Task: estimate the ωB97M-V//r²SCAN+rVV10 result for ZrCl4 adsorbed on the clean, buckled-dimer Ge(100)-p(2×2) surface (coverage 0.78 × 10¹⁴ cm⁻², molecular state) (remark: the same calculation in r2SCAN+rVV10 missed its lab check).
Answer: ΔE_ads (negative means binding) -1.45 eV

Q: What does rev-vdW-DF2 give for SiF2I2 adsorbed on Si-terminated Mo3Si(110) (remark: this method missed its lab check; some starts fell apart, so it may be short-lived)?
A: The binding energy to the surface (negative if bound) is -1.70 eV and the formation energy ΔEf with respect to gaseous HF, SiH4, HI and H2 is -5.46 eV.

Task: estimate the r²SCAN+rVV10 result for CF3COOH adsorbed on Si(100)-(2×1), with one H on each dimer atom (coverage 0.85 per nm², intact) (remark: not checked against measurements; at best metastable, as a reacted form is lower in r2SCAN+rVV10).
Answer: ΔE_ads (negative means binding) -0.34 eV

Task: estimate the RPBE-D3//r²SCAN+rVV10 result for CH4/fluorinated m-ZrO2(-111) (18.0 F nm⁻²) (coverage 0.75 × 10¹⁴ cm⁻², molecular state) (remark: not checked against measurements; the surface is metastable, as it has a lower form).
Answer: ΔE_ads (negative means binding) -0.17 eV

Q: What does rev-vdW-DF2//r²SCAN+rVV10 give for H2S on AlN(10-10) where each outermost Al holds one NH2 and each outermost N holds one H (coverage 1.08 × 10¹⁴ cm⁻², molecular state) (remark: not checked against measurements; at best metastable, as a reacted form is lower in r2SCAN+rVV10)?
A: The ΔE_ads (negative means binding) is -0.32 eV.

Q: What does ωB97M-V//r²SCAN+rVV10 give for hexafluoroacetylacetone (enol) adsorbed on bare Si0.5Ge0.5(100), with buckled dimers (p(2×2)) (coverage 0.82 per nm², intact) (remark: the same calculation in r2SCAN+rVV10 missed its lab check; one random arrangement of the alloy)?
A: The ΔE_ads (negative means binding) is -3.00 eV.

Q: What does rev-vdW-DF2 give for bare TaC(100) with adsorbed AlMe2Cl (coverage 0.78 × 10¹⁴ cm⁻², molecular state) (remark: the same calculation in r2SCAN+rVV10 missed its lab check; counts from the monomer, though the vapour can be largely dimers)?
A: The ΔE_ads (negative means binding) is -2.10 eV.

Task: estimate the r²SCAN+rVV10//rev-vdW-DF2 result for SiCl2I2 on the Si-terminated PtSi(011) surface (axes b < a < c) (remark: the same calculation in rev-vdW-DF2 missed its lab check; a pose with a barely broken bond is lower; some starts fell apart, so it may be short-lived).
Answer: binding energy to the surface (negative if bound) -0.64 eV and formation energy ΔEf with respect to gaseous HCl, SiH4, HI and H2 -3.63 eV

Q: What does r²SCAN+rVV10 give for GeEt4 adsorbed on α-cristobalite SiO2(101) with 4.9 single silanols per nm² (coverage 0.61 per nm², intact) (remark: this method missed its lab check)?
A: The ΔE_ads (negative means binding) is -0.61 eV.

Q: What does RPBE//rev-vdW-DF2 give for Ir(C2H4)2(acac) adsorbed on Ir(211) (acac: acetylacetonate) (remark: the same calculation in rev-vdW-DF2 missed its lab check)?
A: The binding energy to the surface (negative if bound) is -0.46 eV and the formation energy ΔEf with respect to solid iridium and gaseous CH4, H2O and H2 is 11.21 eV.

Task: estimate the rev-vdW-DF2 result for the CH3CH(CH3)OH adsorbate on ruthenium (0001) with ethylbenzene preadsorbed at an areal density of 1.3 nm⁻² (1.59 nm² cell, PhEt: ethylbenzene) (remark: this method missed its lab check on clean surfaces).
Answer: binding energy to the surface (negative if bound) -0.79 eV

Q: What does RPBE//rev-vdW-DF2 give for Al(C2H5)3 adsorbed on the Al/Rh-terminated RhAl(110) surface (remark: the same calculation in rev-vdW-DF2 missed its lab check)?
A: The binding energy to the surface (negative if bound) is -0.16 eV and the formation energy relative to Al(s), CH4(g) and H2(g) is 4.80 eV.